When CsKCaCl4 [#107] is calculated with r2SCAN+rVV10, the principal component of the electric field gradient at the cesium site is -4.33 ×10²¹ V/m², the asymmetry parameter η of the Cs EFG tensor is 0.00, the Cs NQCC (absolute value) is 0.359 MHz, the highest ν_NQR(Cs) is 0.077 MHz, the principal component of the electric field gradient at the potassium site is -0.72 ×10²¹ V/m² and the asymmetry parameter η of the K EFG tensor is 0.00.